Calculated properties

Within r²SCAN+rVV10, VN3S2Cl2 [P-1] is found to have a N–S nearest-neighbor distance of 1.58 Å, a V–N nearest-neighbor distance of 1.71 Å and a V–Cl nearest-neighbor distance of 2.24 Å. Within r2SCAN meta-GGA, Ti4Nb3 [P21/m] is found to have a mean Ti Bader volume of 14.5 Å3 and a mean Nb Bader volume of 21.8 Å3. Within r2SCAN meta-GGA, LaWON2 [P2_1/c] is found to have a W–N nearest-neighbor distance of 1.92 Å, a W–O nearest-neighbor distance of 2.11 Å and a La–O nearest-neighbor distance of 2.48 Å. Ho2Mn12P7 [P-6] was studied in r2SCAN meta-GGA, where its volume per atom equals 14.0 Å³/atom. Within r2SCAN meta-GGA, Na2UW2O10 [P-1] is found to have a W–O nearest-neighbor distance of 1.74 Å, a U–O nearest-neighbor distance of 1.84 Å and a Na–O nearest-neighbor distance of 2.34 Å. LaYAg [Cmcm] was studied in r2SCAN meta-GGA, where its ε″ (interband, 3 eV) equals 7.7 and its ε″ (interband, 5 eV) equals 5.0. SrPt2AlGe [P4/nmm] was studied in r2SCAN meta-GGA, where its strontium 4d density of states at the Fermi energy per eV per strontium atom equals 0.45, its platinum 5d density of states at the Fermi energy per eV per platinum atom equals 0.40, its aluminum 3p density of states at the Fermi energy per eV per aluminum atom equals 0.60, its germanium 4s density of states at the Fermi energy per eV per germanium atom equals 0.051 and its germanium 4p density of states at the Fermi energy per eV per germanium atom equals 0.49. Within r2SCAN meta-GGA, Sc3Pd2Ge4 [C2/m] is found to have a ħω_p of 3.09 eV, a Fermi-surface rms average of vF of 4.48 ×10⁵ m/s, a ρλ of 24.1 ×10⁻¹⁶ Ω m², a minimum plasma frequency of 1.97 eV, a plasma frequency along the direction where it is highest of 3.66 eV and a product of resistivity and electron mean free path along the most favourable axis of 17.6 ×10⁻¹⁶ Ω m².